{"formula": "GaAlP2 (gallium aluminum phosphide)", "sg": "P21/m", "xc": "SCAN", "remark": "doubtful: it includes the strain energy of another functional's geometry", "formation energy [eV per atom]": -0.4}